DFT results

Task: estimate the HSE06 hybrid DFT result for O vacancy in the vicinity of the a-InGaZnO4/a-Al2O3 interface (0.4 Å into the a-Al2O3 from interface 2) (remark: one site in one model; one charge is only metastable; includes a wider rearrangement of the stack; an unsure charge correction; a lower structure may be missing; this method missed its lab check).
Answer: transition level above valence band of amorphous InGaZnO4 (+2/+1) 4.07 eV and transition level above valence band of amorphous InGaZnO4 (+2/0) 3.28 eV

Q: What does r2SCAN meta-GGA give for V_O defect in the interface region of a-SiO2 on a-InGaZnO4, interface model 2 (0.4 Å into the a-SiO2 from interface 1) (remark: one site in one model; a metastable level in HSE06; includes a wider rearrangement of the stack; the same calculation in HSE06 missed its lab check)?
A: The transition level above valence band of amorphous InGaZnO4 (+2/+1) is 0.85 eV and the transition level above valence band of amorphous InGaZnO4 (+1/0) is 0.63 eV.

Task: estimate the HISS result for O vacancy in the vicinity of the a-InGaZnO4/a-HfO2 interface (0.0 Å into the a-HfO2 from interface 1) (remark: one site in one model; one charge is only metastable; includes a wider rearrangement of the stack; a lower structure may be missing; the same calculation in HSE06 missed its lab check).
Answer: transition level above valence band of amorphous InGaZnO4 (+2/+1) 4.88 eV and transition level above valence band of amorphous InGaZnO4 (+2/0) 4.09 eV